{"formula": "reaction NbH3Cp2(g) + 2 SiHCl3(g) + 3/2 H2(g) → NbSi2(s) + 2 CpH(g) + 6 HCl(g)", "xc": "CCSD(T) with measured sublimation enthalpies and rev-vdW-DF2's formation energy of the solid", "reaction enthalpy at 298 K [eV]": 3.76}
{"formula": "the reaction ScCp3(g) + 63/5 Al(CH3)2Cl(g) → Al3Sc(s) + 33/10 AlCp(g) + 63/10 Al(CH3)Cl2(g) + 3/2 H2(g) + 87/5 CH3(g)", "xc": "ωB97M-V with measured sublimation enthalpies and rev-vdW-DF2's formation energy of the solid", "remark": "this method missed its lab check", "reaction enthalpy at 298 K [eV]": 36.04}
{"formula": "reaction NiCp(NO)(g) + 2/3 Si3H8(g) → NiSi2(s) + 2 C2H2(g) + CO(g) + 5/3 H2(g) + NH3(g)", "xc": "CCSD(T) with measured sublimation enthalpies and rev-vdW-DF2's formation energy of the solid", "reaction enthalpy at 298 K [eV]": -0.19}
{"formula": "reaction Ir(CH2CHCHCH2)Cp(g) + 2/11 (CH3)3CNH2(g) → Ir(s) + CpH(g) + 25/22 CH2CHCHCH2(g) + 2/11 HCN(g)", "xc": "ωB97M(2) with measured sublimation enthalpies", "remark": "the same calculation in ωB97M-V missed its lab check", "reaction enthalpy at 298 K [eV]": 1.24}
{"formula": "reaction of 5 TiCl4(g) with 13 SiH3CH3(g) to give Ti5Si3(s), 10 SiCl2(g), 13 H2(g) and 13 CH4(g)", "xc": "ωB97M(2) with measured sublimation enthalpies and rev-vdW-DF2's formation energy of the solid", "remark": "the same calculation in ωB97M-V missed its lab check", "reaction enthalpy at 298 K [eV]": 10.92}
{"formula": "reaction Mo((CH3)3CN)2Cl2(g) + SiH4(g) → Mo(s) + 2 CH3C(CH2)CH3(g) + SiCl2(g) + 3 H2(g) + N2(g)", "xc": "CCSD(T) with measured sublimation enthalpies", "reaction enthalpy at 298 K [eV]": 1.42}
{"formula": "the reaction MoI4(g) + 2 Si2H6(g) → MoSi2(s) + 2 SiI2(g) + 6 H2(g)", "xc": "CCSD(T) with measured sublimation enthalpies and rev-vdW-DF2's formation energy of the solid", "reaction enthalpy at 298 K [eV]": -1.95}
{"formula": "the reaction Cu(hfac)(cod)(g) + 3/2 [Al(N(CH3)2)3]2(g) + 7/2 H2(g) → CuAl2(s) + Al(N(CH3)2)2(hfac)(g) + cod(g) + 7 HN(CH3)2(g)", "case": "cod: 1,5-cyclooctadiene, hfac: hexafluoroacetylacetonate", "xc": "ωB97M(2) with measured sublimation enthalpies and rev-vdW-DF2's formation energy of the solid", "remark": "the same calculation in ωB97M-V missed its lab check", "reaction enthalpy at 298 K [eV]": 3.44}
{"formula": "reaction Pt(acac)2(g) + 5 H2(g) → Pt(s) + 4 CO(g) + 6 CH4(g)", "case": "acac: acetylacetonate", "xc": "ωB97M-V with measured sublimation enthalpies", "remark": "this method missed its lab check", "reaction enthalpy at 298 K [eV]": -3.22}
{"formula": "reaction Sc(Me-amd)Cp2(g) + 1/2 Si2Cl6(g) → ScSi(s) + 2 CpH(g) + 2 C2H2(g) + N2(g) + 3 HCl(g)", "case": "Me-amd: N,N'-dimethylacetamidinate", "xc": "ωB97M(2) with measured sublimation enthalpies and rev-vdW-DF2's formation energy of the solid", "remark": "the same calculation in ωB97M-V missed its lab check", "reaction enthalpy at 298 K [eV]": 9.56}
{"formula": "reaction Cu(hfac)(vtms)(g) + 2 Al(C2H5)3(g) → CuAl(s) + Al(C2H5)2(hfac)(g) + vtms(g) + 2 C2H4(g) + 2 C2H6(g)", "case": "hfac: hexafluoroacetylacetonate, vtms: vinyltrimethylsilane, SiC5H12", "xc": "ωB97M(2) with measured sublimation enthalpies and rev-vdW-DF2's formation energy of the solid", "remark": "the same calculation in ωB97M-V missed its lab check", "reaction enthalpy at 298 K [eV]": -1.83}
{"formula": "the reaction Al(CH3CH(CH2)CH3)3(g) + Ru(CO)5(g) → RuAl(s) + 3 CH3C(CH2)CH3(g) + 5 CO(g) + 3/2 H2(g)", "xc": "ωB97M(2) with measured sublimation enthalpies and rev-vdW-DF2's formation energy of the solid", "remark": "the same calculation in ωB97M-V missed its lab check", "reaction enthalpy at 298 K [eV]": 3.12}